{"compound": "C14H14N4O6", "space_group": "P-1", "system": "at 6 GPa", "method": "evGW@r²SCAN", "calculated E_g [eV]": 4.98}
{"compound": "ZnCd5S2Te4", "space_group": "P3m1", "method": "PET-MAD-S 1.6 (machine-learned potential)", "remark": "without LO-TO splitting", "highest phonon wavenumber at q = 0 (without LO–TO splitting) [1/cm]": 296}
{"compound": "LaBaNO", "space_group": "Pca21", "method": "DFT (PBEsol)", "hole conductivity effective mass (directional harmonic mean) [m_0]": 1.630}
{"compound": "NiPt2Y", "space_group": "P4/mmm", "method": "WC", "calculated E_g [eV]": 0.00}
{"compound": "CoV5Ge2", "space_group": "P-4m2", "method": "DFT (PBEsol)", "V/N [Å3/atom]": 12.6}
{"compound": "GaPdBa", "space_group": "P21/c", "method": "HISS", "V/N [Å3/atom]": 27.7}
{"compound": "Li2SiWO6", "space_group": "R3", "method": "DFT (PBEsol)", "bulk modulus B [GPa]": 103}
{"compound": "Zn4S3Te", "space_group": "R3m", "system": "at 6 GPa", "method": "hybrid DFT (HSE06)", "V/N [Å3/atom]": 20.4}